Simulation summary

YSc4InN6 (Pm) by r2SCAN → harmonic average of the effective mass of holes over crystal directions 0.489 m_e, ω<sub>max</sub>(Γ) of the simulation cell 648.7 1/cm, enthalpy of mixing ΔH<sub>mix</sub> from the P2/m end members Sc<sub>5</sub>InN<sub>6</sub> and Y<sub>5</sub>InN<sub>6</sub> 27.09 meV/atom
Zn4SSe2Te (Pmm2) by PBEsol → harmonic average of the effective mass of holes over crystal directions 0.236 m_e, isotropic shear modulus μ (Hill approximation) 28.35 GPa, E<sub>Hill</sub> 74.04 GPa, Poisson's ratio (Voigt–Reuss–Hill average) 0.306, longitudinal acoustic velocity (polycrystalline average) 4.386 km s⁻¹
Ag4 Hf1 S1 Te3 (Cm) by PBEsol → harmonic average of the effective mass of holes over crystal directions 0.803 m_e, isotropic shear modulus μ (Hill approximation) 16.80 GPa, E<sub>Hill</sub> 44.99 GPa, Poisson's ratio (Voigt–Reuss–Hill average) 0.339, longitudinal acoustic velocity (polycrystalline average) 3.142 km s⁻¹
InSiS3 (C2/m) by r2SCAN+D3(BJ) → harmonic average of the effective mass of holes over crystal directions 1.165 m_e